| compound | system | theory | remark | result |
|---|---|---|---|---|
| gaseous TeH(NEtMe)⁺ | doublet, cation of: (ethylmethylamido)hydridotellurium | ωB97X-D3(BJ) | the ion is at best metastable | Hirshfeld atomic charge of Te 0.53 e; net Hirshfeld charge on the single-atom hydrogen ligand of the central tellurium 0.05 e; Hirshfeld fragment charge q(NEtMe) 0.42 e; spin population (Hirshfeld) of the tellurium atom 0.43; Hirshfeld N_α − N_β for the terminal H on the central Te 0.01; Hirshfeld spin population (N_α − N_β) of the N(Et)Me group 0.56 |
| gaseous TeCl(SMe) | name: chloro(methanethiolato)tellurium | ωB97X-D3(BJ) | - | Hirshfeld atomic charge of Te 0.19 e; Hirshfeld atomic charge of Cl -0.17 e; Hirshfeld charge on the methanethiolato ligand -0.02 e |
| gaseous TeO2Br2⁺ | doublet, cation of: dibromodioxotellurium | ωB97X-D3(BJ) | - | Hirshfeld atomic charge of Te 0.85 e; minimum Hirshfeld charge on a single O atom -0.25 e; Hirshfeld charge of the most positive oxygen atom -0.03 e; minimum Hirshfeld charge on a single Br atom 0.21 e; Hirshfeld charge of the most positive bromine atom 0.22 e; spin population (Hirshfeld) of the tellurium atom 0.03 |
| gaseous Te(vinyl)2⁺ | doublet, cation of: divinyltellurium | ωB97X-D3(BJ) | - | Hirshfeld atomic charge of Te 0.64 e; Hirshfeld charge on each vinyl ligand 0.18 e; spin population (Hirshfeld) of the tellurium atom 0.68; Hirshfeld spin population on each vinyl ligand 0.16 |
| gaseous TeF4⁻ | doublet, anion of: tellurium tetrafluoride | ωB97X-D3(BJ) | - | Hirshfeld atomic charge of Te 0.45 e; charge on each fluorine atom by Hirshfeld partitioning -0.36 e; spin population (Hirshfeld) of the tellurium atom 0.70; integrated spin density on each F atom (Hirshfeld partitioning) 0.07 |
| gaseous Te(OMe) | name: methoxotellurium | ωB97X-D3(BJ) | - | Hirshfeld atomic charge of Te 0.13 e; Hirshfeld charge of the OMe group -0.13 e; spin population (Hirshfeld) of the tellurium atom 0.86; Hirshfeld spin density on the methoxy group 0.14 |
| gaseous TeCl(NMe2)⁺ | doublet, cation of: chloro(dimethylamido)tellurium | ωB97X-D3(BJ) | - | Hirshfeld atomic charge of Te 0.64 e; Hirshfeld atomic charge of Cl 0.03 e; Hirshfeld charge on the NMe2 ligand 0.33 e; spin population (Hirshfeld) of the tellurium atom 0.46; spin population (Hirshfeld) of the chlorine atom 0.05; spin population (Hirshfeld) on N(CH3)2 0.50 |
| gaseous Te(vinyl)⁺ | triplet, cation of: vinyltellurium | ωB97X-D3(BJ) | - | Hirshfeld atomic charge of Te 0.75 e; Hirshfeld (stockholder) charge on the ethenyl ligand 0.25 e; spin population (Hirshfeld) of the tellurium atom 1.71; vinyl ligand spin population (Hirshfeld analysis) 0.29 |
| gaseous TeHPh⁻ | doublet, anion of: hydrido(phenyl)tellurium | ωB97X-D3(BJ) | the ion is at best metastable | Hirshfeld atomic charge of Te -0.45 e; net Hirshfeld charge on the single-atom hydrogen ligand of the central tellurium -0.05 e; Hirshfeld charge on the phenyl ligand -0.50 e; spin population (Hirshfeld) of the tellurium atom 0.58; Hirshfeld N_α − N_β for the terminal H on the central Te 0.04; Hirshfeld spin population on the phenyl ligand 0.38 |
| gaseous TeBr⁻ | singlet, anion of: tellurium monobromide | ωB97X-D3(BJ) | - | Hirshfeld atomic charge of Te -0.64 e; Hirshfeld atomic charge of Br -0.36 e |
| gaseous Te(CF3) | name: (trifluoromethyl)tellurium | ωB97X-D3(BJ) | - | Hirshfeld atomic charge of Te 0.11 e; sum of Hirshfeld atomic charges over the CF3 group -0.11 e; spin population (Hirshfeld) of the tellurium atom 0.96; Hirshfeld spin density on the CF3 group 0.04 |
| gaseous TeBr⁺ | triplet, cation of: tellurium monobromide | ωB97X-D3(BJ) | - | Hirshfeld atomic charge of Te 0.77 e; Hirshfeld atomic charge of Br 0.23 e; spin population (Hirshfeld) of the tellurium atom 1.66; spin population (Hirshfeld) of the bromine atom 0.34 |